Computed values

Task: estimate the rev-vdW-DF2 result for Ti(N(CH3)2)2(NH3)Cl adsorbed on N/Ti-terminated TiN(100).
Answer: shortest Ti-N distance (adsorbate Ti, surface N) 1.97 Å, d_min(Ti_ads-Ti_surf) 2.91 Å, shortest N-Ti distance (adsorbate N, surface Ti) 2.22 Å, shortest Cl-Ti distance (adsorbate Cl, surface Ti) 2.60 Å, r_max(Ti–N), adsorbate-internal bonds 2.31 Å and r_max(C–N), adsorbate-internal bonds 1.47 Å